Calculated properties

ordered Zr0.5Ti0.5F3 (R-3m) was studied in r2SCAN+U, where its electron density of states mass equals 2.1 m_e, its effective density of conduction states at 300 K equals 7.4e+19 per cm³, its distance to the next conduction band of its spin equals 0.14 eV, its hole mass equals 9.5 m_e, its hole density of states mass equals 15 m_e and its effective density of valence states at 300 K equals 1.5e+21 per cm³.
Cu3TaTe2S2 (Cmm2) was studied in DFT-r2SCAN, where its electron density of states mass equals 1.3 m_e, its effective density of conduction states at 300 K equals 3.7e+19 per cm³, its distance to the next conduction band equals 0.42 eV, its hole mass equals 0.58 m_e, its hole density of states mass equals 0.63 m_e and its effective density of valence states at 300 K equals 1.2e+19 per cm³.
Within DFT-r2SCAN, RbSb(CO3)2 (C2/c) is found to have an electron density of states mass of 8.5 m_e, an effective density of conduction states at 300 K of 6.3e+20 per cm³, a distance to the next conduction band of 0.23 eV, a hole mass of 3.9 m_e, a hole density of states mass of 6.4 m_e and an effective density of valence states at 300 K of 4e+20 per cm³.
LiNbO3 (P21/c) was studied in DFT-r2SCAN, where its electron density of states mass equals 9.3 m_e, its effective density of conduction states at 300 K equals 7.1e+20 per cm³, its distance to the next conduction band equals 0.00 eV, its hole mass equals 5.0 m_e, its hole density of states mass equals 7.9 m_e and its effective density of valence states at 300 K equals 5.6e+20 per cm³.